orthorhombic Ca2Sn: calculated and measured properties

Density: calculated: r²SCAN 3.45 g/cm³; HSE06 3.41 g/cm³; r²SCAN+rVV10 3.51 g/cm³; PBE 3.437 g/cm³; r²SCANh 3.45 g/cm³ | experiment: 3.47 g/cm³ (single crystal, 273 K)
Band gap: calculated: rev-vdW-DF2 0.00 eV; HISS 0.50 eV; r²SCANh 0.62 eV; PBE+D3(BJ) 0.00 eV; r²SCAN 0.31 eV; GW (G0W0@r²SCAN) 0.59 eV; r²SCAN+rVV10 0.16 eV; QSGW with the vertex 0.40 eV; HSE06 0.39 eV; optB88-vdW 0.00 eV; PBE 0.00 eV | experiment: 0.9 eV (298 K)